[HSE] MgAg2MnO4 in P2/m, neutral vacant Ag site (Va_Ag) (site 1 of 2), 32-atom supercell: theoretical largest eigenvalue gap in the neighborhood of the Fermi level = 1.116 eV, theoretical highest occupied to lowest unoccupied eigenvalue gap = 0.056 eV, total magnetic moment per cell = 11 Bohr magnetons, maximum site-projected spin moment = 3.051 Bohr magnetons
[PET-OMat-S (machine-learned potential)] Ti3Co3Pt2Al2 in C2/m: G_VRH = 59.71 GPa, E_Hill = 159.6 GPa, Poisson's ratio (Hill) = 0.336, aggregate compressional wave velocity VP = 5.154 km/s, transverse acoustic velocity vT in polycrystalline form = 2.559 km/s, elastic Debye temperature θD = 355.4 K
[HSE] Cd8Se7Te in Pm: theoretical largest eigenvalue gap in the neighborhood of the Fermi level = 1.452 eV, theoretical highest occupied to lowest unoccupied eigenvalue gap = 1.452 eV
[N12-SX] (11-20)-oriented Cd3ZnS2Te2 surface in P3m1, 4.3 Å thin film: valence band maximum below the vacuum level = 6.21 eV
[DFT-LDA] (11-20)-oriented Zr2AlC surface in R-3m, 4.9 Å thin film: theoretical Eg = 0.00 eV
[r²SCAN] Hf5Fe4Al in P4/mmm (remark: doubtful): formation energy = -0.17 eV atom⁻¹
[r²SCAN] gamma′-TaCo3, As incorporated on the Co sublattice (As_Co), 1 of 24 replaced: a-axis lattice constant = 3.614 Å, average distance from the impurity site to the 12 nearest atoms = 2.591 Å, relative change in mean atomic volume = 1.112 %
[PET-OMat-S (machine-learned potential)] (100)-oriented WFeIr2 surface in I4/mmm, 7.7 Å thin film: surface energy = 3.01 J m-2
[r²SCAN+SOC] MgWRh2 in P4/mmm, (110) surface, 6.1 Å film: electron work function = 4.41 eV
[MACE-MPA-0 (machine-learned potential)] Pb3SnO6 in R-3: bulk modulus B0 = 93 GPa
[r²SCAN] (110)-oriented ZrTiCoPd surface in P4mm, 8.3 Å thin film: theoretical Eg = 0.00 eV
[TM] Ni4AlGe in Pmc21, neutral Al-on-Ge antisite, 24-atom cell: N(E) within ~0.4 eV of EF = 0.575 states/eV per atom